Calculated properties

When an O atom (in CH3AlClO3; bonded to O and Al; accepting an H bond from O) of the adsorbed product of the step O-AlMeCl* + O3 → O-AlCl(OOOMe)* (earlier: AlMe2Cl monomer binds at O-H and loses Me as CH4) on hydroxylated α-Al2O3(0001), with 15.3 bridging OH per nm² (coverage 0.73 per nm²) is calculated with PBEsol ΔSCF on r2SCAN+rVV10 geometries (remark: not checked against measurements; the product may have lower forms; less sure, as electrons probably drifted into a level that the hole pulls down), the chemical shift ΔE_b of the oxygen 1s binding energy relative to oxygen bonded to oxygen in O₃ vapour is -5.60 eV.